Simulation summary

| Crystal | Space group | Theory | Interband part of Im ε(ω) at a photon energy of 0.5 eV | Interband part of Im ε(ω) at a photon energy of 0.75 eV | Interband part of Im ε(ω) at a photon energy of 1 eV | Interband part of Im ε(ω) at a photon energy of 1.25 eV | Interband part of Im ε(ω) at a photon energy of 1.5 eV | Interband part of Im ε(ω) at a photon energy of 2 eV |
|---|---|---|---|---|---|---|---|---|
| Sn4BiSbTe2 | P2/m, monoclinic | r²SCAN+rVV10 | 10 | 6.8 | 35 | 89 | 48 | 33 |
| Sr2Pt7ZnP3 | I-4m2, tetragonal | r2SCAN | 43 | 38 | 47 | 42 | 33 | 17 |